Computed values

Ti3SnC2 MAX phase in P63/mmc / PBEsol + spin-orbit coupling / plasma energy 3.9 eV / root mean square Fermi speed 0.46 ×10⁶ m/s / coupling weighted logarithmic mean phonon energy 34 meV / coupling weighted root mean square phonon energy 45 meV / lambda times mean square phonon energy 440 meV² / phonon energy below which half of lambda lies 34 meV